We ran r2SCAN with HSE06 band edges on a P(Ge) center in zinc-blende GeSi [F-43m] (at the allowed chemical potentials that minimize its formation energy) (remark: further charges may be stable) and found that its ΔEf(q = +1) with the Fermi energy at the VBM is 0.06 eV, its ΔEf(q = 0) with the Fermi energy at the VBM is 1.08 eV and its ΔEf(q = -1) with the Fermi energy at the VBM is 2.71 eV. When Li on Zn's site in Cd3ZnTe4 [P-43m] (in the growth that favours it most) is calculated with r2SCAN+rVV10 with HSE06 band edges, the ΔEf(q = +1) with the Fermi energy at the VBM is 1.45 eV, the ΔEf(q = 0) with the Fermi energy at the VBM is 0.85 eV and the ΔEf(q = -1) with the Fermi energy at the VBM is 0.93 eV. When a Mn(Pb) center in PbNa₄O₄ [P-1] (at the allowed chemical potentials that minimize its formation energy) is calculated with r2SCAN with HSE06 band edges (remark: further charges may be stable), the ΔEf(q = +3) with the Fermi energy at the VBM is -2.19 eV, the ΔEf(q = +2) with the Fermi energy at the VBM is -2.82 eV and the ΔEf(q = +1) with the Fermi energy at the VBM is -2.52 eV. We ran r2SCAN with HSE06 band edges on a Liᵢ center in kieserite (MgSO₄·H₂O) (at the allowed chemical potentials that minimize its formation energy) (remark: further charges may be stable) and found that its ΔEf(q = +1) with the Fermi energy at the VBM is -2.31 eV. When a Cr(Cu) center in chalcopyrite AlCuSe₂ [I-42d] (at the allowed chemical potentials that minimize its formation energy) is calculated with r2SCAN with HSE06 band edges, the ΔEf(q = +2) with the Fermi energy at the VBM is 0.81 eV, the ΔEf(q = +1) with the Fermi energy at the VBM is 0.26 eV, the ΔEf(q = 0) with the Fermi energy at the VBM is 1.15 eV and the ΔEf(q = -1) with the Fermi energy at the VBM is 3.85 eV. We ran r2SCAN with HSE06 band edges on a Li(Be) center in ZnBeGe₂As₄ [I-42m] (at the allowed chemical potentials that minimize its formation energy) and found that its ΔEf(q = 0) with the Fermi energy at the VBM is 1.19 eV and its ΔEf(q = -1) with the Fermi energy at the VBM is 1.22 eV. When a Ca(Ba) center in BaCaC₂O₆ [P321] (at the allowed chemical potentials that minimize its formation energy) is calculated with r2SCAN with HSE06 band edges (remark: further charges may be stable), the ΔEf(q = +1) with the Fermi energy at the VBM is -0.78 eV and the ΔEf(q = 0) with the Fermi energy at the VBM is 0.33 eV. When interstitial H in BaSc2Te4 [Pnma] (in the growth that favours it most) is calculated with r2SCAN+rVV10 with HSE06 band edges, the ΔEf(q = +1) with the Fermi energy at the VBM is 1.38 eV and the ΔEf(q = -1) with the Fermi energy at the VBM is 2.59 eV. We ran r2SCAN with HSE06 band edges on F vacancy in Ba5V3O12F [P63/m] (in the growth that favours it most) and found that its ΔEf(q = +1) with the Fermi energy at the VBM is -3.99 eV, its ΔEf(q = 0) with the Fermi energy at the VBM is 0.56 eV and its ΔEf(q = -1) with the Fermi energy at the VBM is 5.65 eV. When interstitial Li in Li2(OH)I [Pnma] (in the growth that favours it most) is calculated with r2SCAN with HSE06 band edges (remark: further charges may be stable), the ΔEf(q = +1) with the Fermi energy at the VBM is -1.88 eV and the ΔEf(q = -1) with the Fermi energy at the VBM is 8.68 eV. We ran r2SCAN with HSE06 band edges on a Pr(Sr) center in ScCuSrSe₃ [P2₁/m] (at the allowed chemical potentials that minimize its formation energy) and found that its ΔEf(q = +1) with the Fermi energy at the VBM is -0.27 eV and its ΔEf(q = 0) with the Fermi energy at the VBM is 1.00 eV. We ran r2SCAN with HSE06 band edges on a Vac(Zn) center in ZnCdS₂ [Pmc2₁] (at the allowed chemical potentials that minimize its formation energy) (remark: further charges may be stable) and found that its ΔEf(q = +4) with the Fermi energy at the VBM is 1.64 eV, its ΔEf(q = +3) with the Fermi energy at the VBM is 1.40 eV, its ΔEf(q = +2) with the Fermi energy at the VBM is 1.24 eV, its ΔEf(q = +1) with the Fermi energy at the VBM is 2.08 eV, its ΔEf(q = 0) with the Fermi energy at the VBM is 2.55 eV and its ΔEf(q = -1) with the Fermi energy at the VBM is 3.20 eV.